DFT results

Calculations on rock-salt Al₀.₆₇Sc₀.₃₃N doped with 12.5 at.% Gd (cation basis) (stress-free, one quasi-random Al26Sc16Gd6N48 cell) with DFT (r2SCAN) (remark: not checked against measurements) yield a lattice constant a of 4.391 Å.
Calculations on an isolated system of one neutral zinc atom and one neutral arsenic atom (lowest electronic state found, classical scattering by the repulsive part of the potential, by centre-of-mass energy) with scalar-relativistic CCSD(T) (remark: not checked against measurements) yield a momentum-transport cross section for collisions at 100 eV of 3.66 Å² and a momentum-transport cross section for collisions at 300 eV of 2.33 Å².
With ωB97M-V//ωB97X-D3(BJ), we obtain for the BH(NH₂) + H⁻ channel of DEA to gaseous BH₂(NH₂) (remark: not checked against measurements) an Eth (thermochemical, 0 K) of 3.80 eV.
Calculations on the reaction O-SiH2(NHtBu)* + H2O → O-SiH2(OH)* + tBuNH2 (co-reactant's ligand exchange; following O-H* + SiH2(NHtBu)2 → O-SiH2(NHtBu)* + tBuNH2; the grafted Si is bonded to one O of the surface) on hydroxylated (101) surface of α-cristobalite SiO₂, 4.9 OH nm⁻², all single silanols (1.63 nm² cell) with r2SCAN+rVV10 yield a Si-O bond length of the newly formed bond in the product of 1.65 Å and a H-O bond length of the newly formed bond in the product of 0.98 Å.
Calculations on baddeleyite-type ZrO₂ (P21/c) containing compensating V_O on 3.12% of the O sublattice and 12.5% Y (cation basis) that fills in turn neighboring cation planes whose normal is the polar phase's b axis (stress-free, Zr28Y4O62 cell) with r2SCAN+rVV10 yield a mean atomic charge of Y from Bader analysis of 2.22 e, a mean atomic charge of Zr from Bader analysis of 2.67 e and a mean atomic charge of O from Bader analysis of -1.35 e.
Calculations on an O atom (bonded to 2 In, 1 Ga and 1 Zn; 2.85 Å from the defect) at an O vacancy (charge 0; the missing O was bonded to 2 In and 2 Zn; nearest metals Zn at 1.5 Å, Zn at 1.9 Å, In at 1.9 Å, In at 2.4 Å and Ga at 3.5 Å) in amorphous InGaZnO4 (cooled at 270 K/ps) with HSE06 on r2SCAN geometries (remark: such values missed their lab check; a learned potential made the glass) yield a ¹⁷O quadrupolar coupling constant C_Q of -1.74 MHz.
With r2SCAN-D4//PBE0-D3(BJ), we obtain for the gas-phase reaction BiH2(OtBu) → BiH2(OH) + Me2C=CH2 (remark: not checked against measurements) a one-step enthalpic barrier at 298 K of 208.7 kJ/mol.
Calculations on the initial uptake of MoCl5 with no inhibitor on bare Mo(110) vs. a-TiO₂ (4.1 OH/nm²) (precursor at 10 Pa) with transition-state theory on rev-vdW-DF2//r2SCAN+rVV10 (no better than guessing on published processes) (remark: this method missed its lab check on sticking probabilities; first steps on ideal surfaces, not a film's selectivity; one patch of a glass that a learned potential made; this approach missed its lab check on selectivity; uptake on Mo(110) may be too high) yield an orders of magnitude by which uptake on Mo(110) is faster than on TiO₂ at 250 °C of 0.3.